Simulation summary

At the PBE0-D3(BJ) level, the gas-phase reaction RhCl(cod) → Rh(cod) + Cl (cod: 1,5-cyclooctadiene) shows a Rh-Cl distance to the leaving ligand in the reactant of 2.269 Å, a total Wiberg-Mayer bond order to the leaving ligand of 0.54, a relaxed force constant of the bond that breaks of 190 N/m, a Bader charge on the leaving ligand in the reactant of -0.60 e and an electronic dissociation energy to unrelaxed fragments of 418 kJ/mol.